crystal	space group	case	method	calculated band gap [eV]
monoclinic S3 Se1 Sn2	Cm	+1.5% biaxial strain parallel to (100)	HSE06@PBE	1.57
trigonal Ba3 Ga3 Nb1 O14 Si2	P321	-	DFT-PBEsol	3.53